According to r²SCAN+SOC, Si on the Ge site (site 1 of 3) in monoclinic Ti$_3$Nb$_3$Ge$_4$ (No. 5) (site fraction 1/12) has an electronic DOS in a window of about ±0.4 eV centered on the Fermi energy of 0.403 states/eV per atom.
At the HSEsol level, neutral Rh on the Mg site in cubic MgLaRh$_4$ (No. 216) (24 atoms/cell) shows an electronic DOS in a window of about ±0.4 eV centered on the Fermi energy of 0.723 states/eV per atom.
At the PBEsol level, tetragonal TaNi$_2$Ge$_3$ (No. 123) shows an electronic DOS in a window of about ±0.4 eV centered on the Fermi energy of 0.622 states/eV per atom.
At the PBEsol level, the neutral Mg vacancy in monoclinic Mg$_2$Pd$_5$Au$_5$ (No. 12) (36 atoms/cell) shows an electronic DOS in a window of about ±0.4 eV centered on the Fermi energy of 0.469 states/eV per atom.